Computed values

OH-terminated α-cristobalite SiO2(101) with 4.9 single Si-OH groups per nm², band of the Si-O stretch of O bonded to Hf and Si (one mode per cell) at the reacting site after the step Hf-O-H* + GaMe3 → Hf-O-GaMe2* + CH4 (earlier: HfCl4 binds at O-H and loses Cl as HCl, then H2O replaces the grafted group's Cl with OH, releasing HCl (three times)), lateral cell size 1.6 nm²
functional: PBEsol
remark: not checked against measurements; the product may have lower forms
IR intensity per cell with the field normal to the surface: 280 km/mol